Simulation summary

Crystal  System  Functional  Remark  Result
freestanding (111)-oriented film of cubic ZrO2 (P-43m, 5 cation layers thick)  2 H2O adsorbed on each surface per 45 Å² cell  r2SCAN+rVV10  not checked against measurements; the film left that phase as it relaxed, and what it became depends on the search; sensitive to the arrangement of H  ⟨M–O⟩ bond length of 3-coordinated O at the higher-vacuum-level termination 2.14 Å; ⟨q_Bader⟩ of O bound to 3 cations at the higher-E_vac surface -1.32 e; ⟨M–O⟩ bond length of 4-coordinated O at the higher-vacuum-level termination 2.26 Å; ⟨q_Bader⟩ of O bound to 4 cations at the higher-E_vac surface -1.35 e; mean bond length of OH with 1 nearest-neighbour cation at the face of higher vacuum energy 2.01 Å; average net Bader charge of OH with 1 cation neighbor at the higher-vacuum-level surface -0.65 e
P-doped amorphous SiO2 (PSG) with eight Si atoms for every P atom (simulation cell Si32P4O74)  one CO molecule, one amorphous cell, at the diffusion path's bottleneck, nearest atom 2.21 Å from its center in the gas-free matrix, minimum penetrant–matrix distance O–O 2.53 Å  r2SCAN+rVV10  not checked against measurements; the glass is a bond-switching model  Ea for permeation (highest transition state on the easiest route through the glass vs. the free gas) 0.71 eV; ETS − E_min for diffusion (TS: highest point of the easiest path through the glass, min: lowest-energy site) 1.04 eV; zero-point energy correction to the permeation barrier 0.05 eV